DFT results

According to r²SCAN, Ni2MnFe (C2) (remark: doubtful: the reference from which the result counts may be unsound) has an excess enthalpy over a mechanical mixture of P2/m NiFe and P2/m NiMn of 19.51 meV/atom.